Q: What does RPBE//rev-vdW-DF2 give for Ru(CH3)Cp(CO)2 adsorbed on Ru(0001) precovered with 10.1 H per nm² (cell cross-section 1.59 nm^2) (remark: the same calculation in rev-vdW-DF2 missed its lab check on clean surfaces; the search may have missed a lower arrangement of the layer)?
A: The adsorbate binding energy (negative = attractive) is -0.05 eV.